Within r²SCAN+rVV10, W_5 cluster on graphene (most stable 3D or vertical isomer) is found to have a shortest W-W distance within the cluster of 2.33 Å, a shortest distance to a surface C atom of 2.34 Å, a net Bader charge on the cluster of 1.26 e, a net Hirshfeld spin moment on the cluster of 0.9 μB and an adhesion energy against the free cluster frozen in this shape (positive if bound) of 2.83 eV.